{"formula": "α-quartz GeO2", "sg": "P3121", "case": "P on Ge's site, charge +1, atom: Ge with 4 O at 1.73 to 1.82 Å, 3.1 Å from the defect", "xc": "DFT-r2SCAN", "Bader charge of Ge (ground state) [e]": 2.54, "change in the Bader charge of Ge (from the perfect crystal) [e]": 0.02}
{"formula": "diamond-cubic germanium", "sg": "Fd-3m", "case": "Fᵢ defect, +1 charge state, lattice parameters fixed at experimental values", "xc": "DFT-r2SCAN", "Bader charge of Ge (mean over 2 atoms 4.0 Å from the defect's centre) [e]": 0.01, "Bader charge of Ge (mean over 2 atoms 4.1 Å from the defect's centre) [e]": 0.01, "Bader charge of Ge (one atom 4.3 Å from the defect's centre) [e]": 0.01}
{"formula": "(2×1)-reconstructed Si₀.₅Ge₀.₅(100) with each dimer atom capped by a single H", "case": "surface Ge atom (bonded to Si and 3 Ge; 1.2 Å below the surface's top heavy atom; one of 3 alike)", "xc": "r2SCAN on r2SCAN+rVV10 geometries", "remark": "one random arrangement of the alloy", "Bader charge of Ge (ground state) [e]": -0.13, "Bader charge of Ge (with the core hole, counting its charge) [e]": -0.58}